Computed values

With BEEF-vdW, we obtain for GaIr2YCa (space group Imm2) a mean density of states in a window of roughly ±0.2 eV centred on E_F of 0.542 states/eV per atom.